Computed values

| compound | space group | case | method | formation energy [eV] |
|---|---|---|---|---|
| orthorhombic Ag7Cu | Cmmm, No. 65 | point defect Va_{Ag}^0 (next to 12 Ag), 32-atom supercell, Ag-rich conditions | GGA-PBEsol | 1.0 |